Simulation summary

1. H₂O on Co(0001)-(1×1)-H with H in fcc hollow sites, adsorbed without dissociation, 1.19/nm²: r2SCAN+rVV10 smallest interatomic distance between non-bonded adsorbate O and surface Co atoms 3.33 Å, maximum change in O–H bond length upon adsorption 0.002 Å